{"compound": "AuPd₂InSn₂(101̄0) surface", "space_group": "P3̄m1, No. 164", "system": "t_film = 4.0 Å", "method": "HSE06", "remark": "doubtful: it includes the strain energy of another functional's geometry", "surface energy σ [J/m^2]": 0.63}
{"compound": "FeCoHfSi₂", "space_group": "I4̄m2, No. 119", "method": "r²SCAN", "a [Å]": 3.765, "length of lattice vector c [Å]": 9.317, "density [g/cc]": 8.786, "mean nearest-neighbor separation [Å]": 2.349, "minimum distance between any two atoms [Å]": 2.209}
{"compound": "Pd₃Au₃Ag(101̄0) surface", "space_group": "P6₃/m, No. 176", "system": "t_film = 12.9 Å", "method": "AM05", "electron work function [eV]": 4.87}
{"compound": "RuNiCu", "space_group": "P3m1", "system": "Ag substituting for Ru, 1 in 9", "method": "rev-vdW-DF2", "remark": "doubtful: it includes the strain energy of another functional's geometry", "substitution energy [eV]": 0.66}
{"compound": "V₉Ir", "space_group": "C2/m, No. 12", "method": "r²SCAN", "minimum distance between any two atoms [Å]": 2.511}
{"compound": "SrMgPdZn", "space_group": "R3m, No. 160", "system": "point defect Ca_{Sr}, 1 out of 13", "method": "LDA", "density of states within about 0.4 eV of the Fermi energy [states/eV per atom]": 0.491}
{"compound": "Nb₂Co₇(001) surface", "space_group": "C2/m, No. 12", "system": "t_film = 17.5 Å", "method": "HSE03", "largest on-site spin moment [Bohr magnetons]": 1.956}
{"compound": "orthorhombic CsPbCl₃", "space_group": "Pnma, No. 62", "method": "AM05", "computed maximum gap around the Fermi energy [eV]": 2.405, "computed electronic gap between occupied and empty levels [eV]": 2.405}
{"compound": "FePd₆Zn₅(100) surface", "space_group": "C2/m, No. 12", "system": "t_film = 13.0 Å", "method": "BEEF-vdW", "remark": "doubtful: it includes the strain energy of another functional's geometry", "surface energy σ [J/m^2]": 1.10}
{"compound": "MgCd₂ZnO₄(010) surface", "space_group": "C2/m, No. 12", "system": "t_film = 6.3 Å", "method": "HSE06", "computed smallest direct gap [eV]": 1.444}
{"compound": "Ti₄Nb₄Si₅Ge₃", "space_group": "Pm, No. 6", "system": "point defect Sb_{Si} (site 3 of 5), 1 out of 10", "method": "r²SCAN", "a [Å]": 8.909, "cell parameter along the b axis [Å]": 3.596, "length of lattice vector c [Å]": 8.950, "average distance from the dopant site to its 12 nearest neighbors [Å]": 2.915, "per-atom volume change ΔV/V0 [%]": 2.246}
{"compound": "Ba3P2O2Se6", "space_group": "P-3m1", "method": "PBEsol", "average volume per atom [A^3/atom]": 26.7}
{"compound": "La2Cu3Si", "space_group": "P63/mmc", "system": "(10-10) surface, 4.8 Å film", "method": "PBEsol", "electron work function [eV]": 2.54}
{"compound": "IrNiSn₄(101) surface", "space_group": "P4/mmm, No. 123", "system": "t_film = 10.9 Å", "method": "vdW-DF-C09", "density of states within about 0.2 eV of the Fermi energy [states/eV per atom]": 0.333}
{"compound": "Nb2C", "space_group": "P-3m1", "method": "r2SCAN+D3(BJ)-ATM", "density of states within about 0.4 eV of the Fermi energy [states/eV per atom]": 0.438}
{"compound": "Si₆C₅Ge", "space_group": "C222, No. 21", "system": "point defect Cᵢ⁰, 72-atom cell, chemical potentials of the pure elements", "method": "r2SCAN+SOC", "remark": "doubtful: it includes the strain energy of another functional's geometry", "defect formation enthalpy ΔHf [eV]": 4.18}
{"compound": "Ga₆N₄PAs", "space_group": "P3m1, No. 156", "system": "point defect V_{N}⁰ (site 2 of 4), 36-atom cell, chemical potentials of the pure elements", "method": "PBEsol", "defect formation enthalpy ΔHf [eV]": 3.30}
{"compound": "TaNbAsP", "space_group": "Cc", "system": "neutral Nb vacancy (site 1 of 2), 32-atom cell", "method": "PBEsol", "computed electronic gap between occupied and empty levels [eV]": 0.000}
{"compound": "IrRhZnAl(110) surface", "space_group": "F4̄3m, No. 216", "system": "t_film = 4.2 Å", "method": "OFR2", "remark": "doubtful: it includes the strain energy of another functional's geometry", "surface energy σ [J/m^2]": 2.23}
{"compound": "CsAuTe", "space_group": "Pmma", "system": "(001) surface, 21.8 Å film", "method": "HSE03+SOC", "ionization energy [eV]": 3.67}
{"compound": "GeBiTe₃", "space_group": "P3̄1m, No. 162", "system": "freestanding sheet, 1L nanosheet", "method": "HSE06+D3(BJ)", "computed electronic band gap [eV]": 1.63}
{"compound": "Mo2S2SeTe", "space_group": "Pm", "system": "sheet, 3 layers", "method": "MACE-MPA-0+D3(BJ) (machine-learned potential)", "cleavage energy Ecl [J/m^2]": 0.56}
{"compound": "In₃AsS₃(010) surface", "space_group": "Cm, No. 8", "system": "t_film = 10.1 Å", "method": "rMS-RPBEl", "ionization energy [eV]": 5.64}
{"compound": "scheelite-type KTcO4", "space_group": "I41/a", "system": "(001) surface, 9.4 Å film", "method": "r²SCAN", "ionization energy [eV]": 7.94}